## a-SiO2 (normal density, bond-switching model), one HCl molecule
PBE0-D3(BJ) on r²SCAN+rVV10 geometries results
remark: not checked against measurements; the glass is a bond-switching model; in some cells the gas only turns or shifts at the saddle, or the top is approximate, as no saddle converged
activation energy for permeation, from the gas phase to the top of the easiest path through the glass (median of 5 cells): 1.05 eV
median diffusion barrier over 5 cells (highest point on the lowest-barrier path through the glass, relative to the lowest-energy site): 1.40 eV

## ScF3(100) at its fivefold site, reaction Sc* + F* + Hacnac(g) → Sc(acnac)* + HF(g) (acnac = 4-iminopent-2-en-2-olate) at a top Sc atom (originally bonded to 5 F), 1.62 nm² cell
RPBE//r²SCAN+rVV10 results
remark: not checked against measurements; includes a rearrangement of the surface
reaction energy of the ligand uptake step: 0.46 eV

## Si0.5Ge0.5(100) with all dimers as OH–Si–Ge–H, alternating in orientation along the row, Hf atom (bonded to 4 N, and to O of the surface) of intact adsorbed Hf(NMe2)4, coverage 0.82 per nm²
r²SCAN ΔSCF on r²SCAN+rVV10 geometries results
remark: not checked against measurements; one random arrangement of the alloy; at best metastable, as a reacted form is lower; less sure for a transition metal in a compound
initial-state core-level binding-energy shift of Hf 4f7/2 relative to Hf bonded to 4 N in TDMAH gas: 1.00 eV

## wurtzite BeO (P63mc), nearest-neighbor Li(Be)–Li(Be) pair, in its lowest form at each charge
HSE06 results
remark: not checked against measurements
lowest principal value of the elastic dipole tensor for q = +1, EF = E_VBM (positive = expansive): 4.6 eV
elastic dipole P_mid (intermediate eigenvalue, positive for outward expansion of the crystal), charge +1, EF = VBM: 21.5 eV
maximum eigenvalue of the elastic dipole tensor Pij for q = +1 and EF = E_VBM (positive = expansive): 25.8 eV

## O vacancy near the interface of HfO2/SiO2 on Si(001) (model 2), 4.6 Å into the amorphous HfO2 from interface 3, the second interface of SiO2 with HfO2, at a site bonded to 3 Hf
TASK results
remark: one site in one model; not converged with the cell's size; a lower structure may be missing; the same calculation in HSE06 missed its lab check
U_eff = E(q+1) + E(q−1) − 2E(q) at q = +1: -0.68 eV

## amorphous HfO2 with 6.7 F per nm², surface Hf atom (bonded to 5 O and F, and to Cl of the adsorbate; 3.4 Å below the adsorbate-free surface's top heavy atom) beside intact adsorbed SiMe3Cl, coverage 0.84 per nm²
r²SCAN on r²SCAN+rVV10 geometries results
remark: one small patch, and a learned potential made the glass; the surface is metastable, as it has a lower form
initial-state Bader charge of Hf (no core hole): 2.63 e
Q_Bader of Hf (final state, incl. core-hole charge): 2.77 e

## Si(110), with one H on each top Si atom, etch step (*Si)(*SiH)2SiH + H2O2(g) → (*Si)(*SiH)2Si(OH) + H2O(g) (H2O2 replacing H), 1.25 nm² cell
RPBE//r²SCAN+rVV10 results
remark: not checked against measurements
adsorption energy ΔE_ads of the unreacted species (more negative = more strongly bound): 0.08 eV
E_rxn (non-interacting products minus non-interacting reactants): -3.86 eV

## NiSi2 (Fm-3m), Cu migration by the interstitial mechanism
r²SCAN results
remark: not checked against measurements
barrier to long-range 3D migration: 1.34 eV
dissolution energy of Cu at the rate-limiting saddle point (reference: bulk copper): 3.78 eV

## amorphous In-Ga oxide (In:Ga = 1:1), O atom (of a hydroxyl; neighbours Ga at 2.06 Å (which has 5 O), In at 2.24 Å (4 O), In at 2.30 Å (5 O); H at 0.977 Å; 0.98 Å from the defect) at interstitial H (charge -1; as a hydroxyl; nearest metals Ga at 2.6 Å, In at 2.7 Å, In at 2.9 Å, In at 2.9 Å and Ga at 2.9 Å)
LAK on r²SCAN geometries results
remark: such values missed their lab check; a learned potential made the glass; metals trap two of the electrons, and in HSE06 such forms are almost never as stable as charge +1
¹⁷O quadrupolar coupling constant C_Q: -6.54 MHz
electric-field-gradient (EFG) asymmetry η: 0.17

## zinc-blende GaP (F-43m), nearest-neighbor O(P)–H(i) pair, charge +2, Cs symmetry, local vibrational mode: the highest of 4, mainly a stretch of O-H
RPBE at r²SCAN's lattice results
harmonic frequency calculated in the 64-atom host supercell with one k-point: 3493 1/cm

## zinc-blende InP, Sr(In), charge -1, no free-carrier scattering, 1e20 defects/cm³
HSE06 (partly with r²SCAN force constants) + T-matrix and Boltzmann transport results
remark: the same calculation in r2SCAN missed its lab check on dopants that give free carriers
average defect scattering rate of 0.5 THz phonons from mass contrast alone: 0.0026 ns⁻¹
average defect scattering rate of 1 THz phonons from mass contrast alone: 0.053 ns⁻¹
average defect scattering rate of 1.5 THz phonons from mass contrast alone: 0.47 ns⁻¹
average defect scattering rate of 2 THz phonons from mass contrast alone: 3.7 ns⁻¹
average defect scattering rate of 3 THz phonons from mass contrast alone: 14 ns⁻¹

## OH- and H-passivated Ge(100)-2×1 (one of each per dimer, OH lining one side of the row and H the other), C atom (in CHO; bonded to H and O, and to O of the surface) of reacted CO (turned into CHO2 (with OH from the slab, on Ge)), coverage 0.78 per nm²
r²SCAN ΔSCF on r²SCAN+rVV10 geometries results
remark: other products may be lower; less sure, as electrons probably drifted into a level that the hole pulls down
binding energy Eb of the carbon 1s level with respect to the vacuum level of the surface without adsorbates (calibrated to one measured line): 292.76 eV

## gaseous GaCl3(PMe3), name: trichloro(trimethylphosphine)gallium
binary-encounter-Bethe (BEB) theory on G0W0 levels//ωB97X-D3(BJ) results
remark: not checked against measurements
energy of the electron-impact ionisation cross-section maximum: 70 eV

## BN (F-43m), interstitial vanadium diffusion, path: the lowest for long-range travel, charge +2
HSE06 results
remark: a change of spin could lower the barrier; a rival form or path lies close; not checked against measurements
lowest principal value of the elastic dipole difference, saddle point minus orientation-averaged ground state (positive = expansive): -14.1 eV
middle principal value of the elastic dipole difference between the transition state and the orientational average of the ground state, positive for expansion: -1.4 eV
maximum eigenvalue of the elastic dipole difference P_saddle − ⟨Pgs⟩, with ⟨ ⟩ the average over orientations (positive = expansive): 5.2 eV

## wurtzite AlN (P63mc), nearest-neighbor C(N)–O(N) pair, charge -1, spin 1/2, about Cs symmetry, nucleus: N with 4 Al at 1.87 to 1.90 Å, 1.9 Å from the atom with the most spin, mean of 2 alike
r²SCAN on HSE06 geometries results
remark: this charge is never the stable one; in a test radical the isotropic part was over 25% off the all-electron value
¹⁴N Fermi contact hyperfine constant: 31.8 MHz
nitrogen-14 anisotropic hyperfine parameter (A∥ − a)/2: 1.98 MHz

## hydroxylated β-Ga2O3(010), with 5.8 terminal OH and 5.8 bridging OH per nm², reaction O-H* + SiCl4 → O-SiCl3* + HCl (first ligand exchange), 1.37 nm² cell
RPBE//r²SCAN+rVV10 results
remark: not checked against measurements
E_rxn (non-interacting reactants to non-interacting products): 0.06 eV
reaction energy at the best site found, after byproduct desorption and relative to the separated reactants: -0.11 eV
net energy change for adsorption plus surface reaction, starting from separated reactants and excluding product desorption: 0.17 eV
energy required to desorb the gaseous product: -0.11 eV

## gaseous Te(NHMe)2, name: bis(methylamido)tellurium
G0W0@ωB97X-D3(BJ)//ωB97X-D3(BJ) results
remark: not checked against measurements
ionization energy of occupied level 8, counted from the highest, degenerate levels grouped: 14.6 eV
ionization energy of occupied level 9, counted from the highest, degenerate levels grouped: 15.1 eV
ionization energy of occupied level 10, counted from the highest, degenerate levels grouped: 16.1 eV
ionization energy of occupied level 11, counted from the highest, degenerate levels grouped: 19.2 eV
ionization energy of occupied level 12, counted from the highest, degenerate levels grouped: 21.6 eV
ionization energy of occupied level 13, counted from the highest, degenerate levels grouped: 22.0 eV

## 4H-SiC, nearest-neighbor Cl(C)–F(i) pair, 4H polytype, charge -1, spin 1/2, on the hexagonal site of C, about C1 symmetry, nucleus: F with 1 Si at 1.77 Å, part of the defect, 2.84 Å from the atom with the most spin
HSE06 results
remark: in a test radical the isotropic part was over 25% off the all-electron value
Fermi contact hyperfine constant for ¹⁹F: -2.99 MHz
¹⁹F axial hyperfine parameter (A∥ − a_iso)/2: 1.27 MHz

## decomposition of chemisorbed or physisorbed CH2CC to surface-bound CHCC and H on Si/Ti-terminated Ti5Si3(0001)
harmonic transition-state theory on optB88-vdW//rev-vdW-DF2 results
remark: the same calculation in rev-vdW-DF2 missed its lab check on barriers; the program warned about an electronic state
log10 k_fwd (s⁻¹) at 200 °C: 3.9
log10 k_fwd (s⁻¹) at 300 °C: 5.5
log10 k_fwd (s⁻¹) at 400 °C: 6.6
log₁₀(k_−1/s⁻¹), reverse step, per site with θ = 1 for each reacting adsorbate, T = 300 °C: -4.7

## IrSi (Pnma), interstitial Ta diffusion, axes b < a < c
RPBE on r²SCAN geometries results
remark: not checked against measurements
energy barrier for migration parallel to [010]: 1.52 eV
in-plane migration barrier, (100) plane: 1.81 eV
barrier to long-range 3D migration: 1.95 eV
dissolution energy of Ta at the rate-limiting saddle point (reference: bulk tantalum): 3.41 eV
energy of the true interstitial relative to the lowest-energy configuration, in which it occupies a host site: 1.05 eV
direct interstitial hopping barrier (no intermediate substitutional configuration): 0.90 eV

## zinc-blende GaAs (F-43m), Ta on Ga's site, in its lowest form at each charge
HSE06 results
relaxation volume of the defect with charge +2, electron chemical potential at the VBM: 12.1 Å3
relaxation volume ΔV_rel of the +2 charge state, Fermi energy at the conduction band edge: 49.6 Å3
gradient of formation energy against tensile biaxial strain, (001) plane, charge +2, p-type limit (EF at VBM): -62 meV/%
formation energy change per unit tensile strain under [110] uniaxial stress, q = +2, EF at the valence band maximum: -31 meV/%

## transition state in the aqueous cleavage of the Si-Ge bond of Si(GeH3)3-GeH3 (a cluster model of SiGe) by HF with H3O⁺, 3 further explicit waters, etchant at 1 mol/L, its parts already together, direct path with no adduct; at this point: Si-F forms, Si-Ge breaks and 3 H transfers
ωB97M-V/SMD//B3LYP-D4 results
bond order (Wiberg) of the Si–Ge linkage to the departing fragment: 0.12
partial charge on the central Si from IAO population analysis: 0.57 e
IAO charge q(Ge) of the leaving atom: -0.30 e
Si-F Wiberg bond order (forming bond): 0.52

## amorphous indium zinc oxide with an atomic In:Zn ratio of 5:1, In atom (with a share of the trapped electrons; neighbours O at 2.19, 2.24, 2.40 and 2.50 Å; nearest metal Zn at 2.62 Å; 1.8 Å from the defect) at an O vacancy with one H 2.8 Å away (charge -1; as H on metal; the missing O was bonded to 2 In and 1 Zn; the metals nearest to the vacant site are In at 1.8 Å, Zn at 1.9 Å, In at 2.5 Å, Zn at 2.7 Å and In at 3.6 Å)
HSE06 on r²SCAN geometries results
remark: such values missed their lab check, which had only other elements; a learned potential made the glass; it may ionize in a larger cell; metals trap two of the electrons, and in HSE06 such forms are almost never as stable as charge +1; the sign means little, as η is near 1
nuclear quadrupole interaction constant C_Q(¹¹⁵In): 234 MHz
electric-field-gradient (EFG) asymmetry η: 0.87

## planar-constrained hexagonal h-AlN with 4.17% of the cations replaced by Zn and 4.17% by Ge, stress-free, one quasi-random Al44Zn2Ge2N48 cell
HSE06 on r²SCAN+rVV10 geometries results
remark: not checked against measurements
relative energy with respect to the wurtzite phase: 250.8 meV per formula unit

## NbN (Fm-3m), in biaxial tension in (100), equal strains in the plane, free along its normal
GGA-PBEsol results
remark: not checked against measurements; in r2SCAN the structure is unstable, or nearly so, even before it's strained; earlier instabilities weren't tested
ideal biaxial tensile strength σid (first peak in true stress): 41.5 GPa
nominal equibiaxial strain at the stress maximum: 14 %

## amorphous In-Ga-Zn oxide (In:Ga:Zn = 1:4:1), Ga atom (bonded to 4 O; 3.29 Å from the defect) at interstitial H (charge -1; as H on metal; nearest metals Ga at 1.8 Å, In at 1.9 Å, Ga at 2.2 Å, Ga at 3.2 Å and Ga at 3.3 Å)
r²SCAN results
remark: such values missed their lab check; a learned potential made the glass; usually not the lowest form at this charge; includes a lasting rearrangement of the glass
⁷¹Ga quadrupolar coupling constant C_Q: -13.5 MHz
electric-field-gradient (EFG) asymmetry η: 0.20

## gaseous VCl4, name: vanadium tetrachloride
binary-encounter-Bethe (BEB) theory on Hartree-Fock orbitals with an ωB97M-V threshold results
remark: not checked against measurements; its ionization threshold is unsure
⟨σ_ion v⟩ for Maxwellian electrons at kT_e = 2 eV: 1.7e-16 m³/s
⟨σ_ion v⟩ for Maxwellian electrons at kT_e = 3 eV: 1.9e-15 m³/s
⟨σ_ion v⟩ for Maxwellian electrons at kT_e = 5 eV: 1.5e-14 m³/s
⟨σ_ion v⟩ for Maxwellian electrons at kT_e = 10 eV: 9.1e-14 m³/s

## Si–N bond cleavage in the silicon nitride cluster model Si(NH2)2(OH)-N(SiH3)2 by two HF molecules in aqueous solution, 3 further explicit waters, etchant at 1 mol/L, its parts already together, associative path
r²SCAN-D4/SMD//B3LYP-D4 results
remark: this method missed its lab check; the change with temperature is unreliable; probably overstates the barrier, as another protonated group would leave first; ωB97M-V's Si-N barriers are far below those from measured etch rates
common logarithm of the transition-state theory (TST) rate per bond per second with 1 molar pre-associated etchant at 80 °C: 2.6

## amorphous gallium zinc oxide with an atomic Ga:Zn ratio of 1:2, O atom (bonded to 2 Ga and 1 Zn; 3.45 Å from the defect) at an O vacancy (charge +2; the missing O was bonded to 1 Ga and 3 Zn; nearest metals Zn at 2.3 Å, Zn at 2.4 Å, Zn at 2.7 Å, Ga at 3.0 Å and Ga at 3.5 Å)
HSE06 on r²SCAN geometries results
remark: such values missed their lab check; a learned potential made the glass
¹⁷O quadrupolar coupling constant C_Q: 5.86 MHz

## MoN (Pnma), vacancy-mediated migration of Bi, on Mo's site, paired with a vacancy of Mo, axes b < c < a
optB86b-vdW on r²SCAN geometries results
remark: the same calculation in r2SCAN missed its lab check; the perfect host can distort, which makes this less sure; a structure wasn't relaxed in its final electronic state
Ea for diffusion at constant cv: 2.01 eV

## amorphous GeSe2 network, reaction Ge-Se + HCl → Ge-Cl + H-Se of one molecule with one Ge-Se bond, at one 2.5 Å bond picked for a low transition state, with the attacked Ge bonded to 3 Se, and the leaving Se to 2 Ge at an angle of 93° to the bond
r²SCAN+rVV10 results
remark: barely checked against measurements; a learned potential made the glass; probably about 0.2 eV too low, to judge by coupled cluster on molecules
reaction barrier measured from the free molecule and the empty glass: 0.25 eV
E_act with respect to the molecule's most favorable state next to the bond: 0.67 eV

## the reactant complex of the gas-phase protolysis Ta(CH3)3Cl2 + CH3SH → Ta(CH3S)(CH3)3Cl + HCl, singlet
PBE0-D3(BJ)//ωB97X-D3(BJ) results
remark: not checked against measurements
enthalpy relative to the separated reactants at 298 K: -24.1 kJ/mol